Computed values

Formula, Space group, Theory, Remark, Net moment [μB per atom]
Ho2AlS, Cmcm, r²SCAN+rVV10, 4f moments left out, 0.00
BaSm2CoO5, Imm2, r²SCAN+U, 4f moments left out, 0.00
Ta5W2, R-3m, r2SCAN, -, 0.00
HgZn3Te4, Pmn21, r²SCAN+rVV10, -, 0.00
Co2AsTe2, P63/mmc, r²SCAN+rVV10, -, 0.00
MnFe2, Cmcm, r2SCAN, the magnetic order is undecided, 3.12
laitakarite (Bi4Se3), -, rev-vdW-DF2, -, 0.00
CuSbSe, Pmn21, r2SCAN, -, 0.00
SnAs, Pm-3m, r2SCAN, -, 0.00
Dion–Jacobson layered perovskite CsLaNb2O7, -, r²SCAN+rVV10, -, 0.00
Hf4NbN4, I4/m, r2SCAN, -, 0.00
CsBaBi2, C2/m, r2SCAN, -, 0.00
HgZn2Te3, Imm2, r²SCAN+rVV10, -, 0.00
chalcopyrite AgGaS2, I-42d, HSEsol, -, 0.00
Y11Ni4Al9, Cmmm, r2SCAN, -, 0.00
Ca2GaGeN, P21/m, r²SCAN+rVV10, -, 0.00
CaCu2O2, I41/amd, PBE0, -, 0.00
Tl2SiSe3, P-1, r²SCAN+rVV10, -, 0.00
Rh3Sb, Pm-3m, r2SCAN, -, 0.00
BaAgBiSe3, Cmcm, HSE06, -, 0.00
Ca2P6O17, P21, r2SCAN, -, 0.00
Pb2Sb2Te4S, P-3m1, HSE06+D3, -, 0.00
Ba2PdGa7, P4mm, r2SCAN, -, 0.00
Mn3Cr(PO4)4, P-1, r²SCAN+U, -, 0.62
Sc4NiGe8, Pmm2, PBEsol, -, 0.00
SrLaIr, P21/m, r2SCAN, -, 0.00
NiIrSi, F-43m, r2SCAN, -, 0.00
La5Sn3, P63/mcm, r²SCAN+rVV10, -, 0.36
baddeleyite-type NbON, P21/c, r2SCAN, -, 0.00
ZnAl2Se4, I-4, r²SCAN+rVV10, -, 0.00
Bi4SeS2, R-3m, r²SCAN+D4, -, 0.00
rhombohedral As2Te3, -, vdW-DF-cx, -, 0.00